crystal; symmetry; case; theory; remark; result
Cr3InMg2S8; R-3m, No. 166; P_S (next to 3 Cr and 1 Mg), 1-in-16 replacement; PET-OMat-S (machine-learned potential); not the ground state; ΔE_sub 1.8 eV
GaRhYCa; Amm2, No. 38; -; r2SCAN; -; "lattice parameter along the a axis 4.041 Å; b lattice parameter 4.099 Å; unit-cell parameter c 11.23 Å; theoretical density 5.386 g cm⁻³; average nearest-neighbor distance ⟨d_NN⟩ 2.769 Å; shortest interatomic contact 2.534 Å"
Zn3Cu2Ta; P4/mmm, No. 123; neutral Zn_Ta, cell size N_atoms = 24; PBEsol; -; DOS within ~0.4 eV of E_F 0.355 states/eV per atom
Pd2Ca2Sr; P4/mbm, No. 127; neutral V_Sr, 30-atom host supercell, chemical potentials taken from the elemental phases; PBEsol; -; formation enthalpy 1.4 eV